Calculated properties

* Cs2Ba4CuZn4Ge5Si24 (space group I-4), (001) surface: r2SCAN meta-GGA surface energy σ 0.90 J/m²